Simulation summary

With RPBE, we obtain for the (101) facet of NiMgSi in Pnma, No. 62 a H adsorption energy (RPBE) of -0.09 eV.

Calculations on the (11-20) facet of Ti6TlS8 in P-3, No. 147 with RPBE yield a H adsorption energy (RPBE) of -0.50 eV.

With RPBE, we obtain for the (201) facet of InCu2Tb2 in P4/mbm, No. 127 a H adsorption energy (RPBE) of -0.59 eV, a ΔE_ads(CH3) at the RPBE level of 0.44 eV and a H adsorption energy minus CH3 adsorption energy (RPBE) of -1.03 eV.

Calculations on the (100) surface of Cu2MnAl Heusler alloy in Fm-3m with RPBE yield a H adsorption energy (RPBE) of -0.27 eV.

Calculations on the (101) facet of RuMoAs2 in P21/m, No. 11 with RPBE yield a H adsorption energy (RPBE) of -0.34 eV.

Calculations on the (001) facet of Ga2ZnRuNi2 in Amm2, No. 38 with RPBE yield a H adsorption energy (RPBE) of -0.37 eV, a ΔE_ads(CH3) at the RPBE level of 0.97 eV and a H adsorption energy minus CH3 adsorption energy (RPBE) of -1.34 eV.

Calculations on the (010) facet of RuThSi2 in Cmcm, No. 63 with RPBE yield a H adsorption energy (RPBE) of -0.21 eV, a ΔE_ads(CO) at the RPBE level of -0.46 eV and a H adsorption energy minus CO adsorption energy (RPBE) of 0.25 eV.

Calculations on the (211) facet of GaCuMg in Imma, No. 74 with RPBE yield a H adsorption energy (RPBE) of 0.00 eV, a ΔE_ads(CH3) at the RPBE level of 0.97 eV and a H adsorption energy minus CH3 adsorption energy (RPBE) of -0.97 eV.